DFT results

1. gallium mononitride, aluminum-vacancy pair (Al_{Ga}–V_{Ga}), net spin 3 μB at charge 0 and 2 μB at charge -1: r²SCAN (remark: the spin is unsure; such energies were too low in their lab check) vertical transition energy for radiative electron capture, initial charge state 0 1.04 eV, vertical photoionisation energy for electron release from charge state -1 1.79 eV, vertical photoluminescence energy for hole capture at charge -1 0.58 eV, E_abs for hole photoemission to the valence band from q = 0 (vertical) 1.33 eV
2. tetragonal strontium titanium trioxide [I4/mcm, No. 140], zinc-for-titanium substitution (Zn_{Ti}), net spin 1 μB at charge -1 and 0 μB at charge -2: HISS (remark: one charge is never the lowest (negative U); depends on the cell's size; may include a distortion of the host itself; such values missed their lab check) vertical transition energy for radiative electron capture, initial charge state -1 1.87 eV, E_abs for hole photoemission to the valence band from q = -1 (vertical) 2.18 eV